Simulation summary

When vanadium on the silicon site complexed with sulfur on the carbon site in 4H-silicon carbide in P63mc, hexagonal (4H polytype, charge 0, spin 3/2, on the quasi-cubic site of C and the quasi-cubic site of Si, about Cs symmetry, nucleus: C with 3 Si at 1.81 to 1.83 Å and 1 V at 2.04 Å, 2.04 Å from the atom with the most spin, mean of 2 alike) is calculated with PBEsol on HSE06 geometries, the ¹³C isotropic hyperfine parameter a_iso is -6.69 MHz, the b(¹³C) (where A∥ = a + 2b) is -0.97 MHz and the Voronoi spin population of the atom is 0.047 electrons. We ran PBEsol on HSE06 geometries on Li on C's site in C in Fd-3m (charge -2, spin 1/2, about C3v symmetry, nucleus: C with 4 C at 1.53 to 1.55 Å, 5.19 Å from the atom with the most spin, mean of 3 alike) and found that its ¹³C isotropic hyperfine parameter a_iso is 8.11 MHz, its b(¹³C) (where A∥ = a + 2b) is 1.24 MHz and its Voronoi spin population of the atom is 0.009 electrons.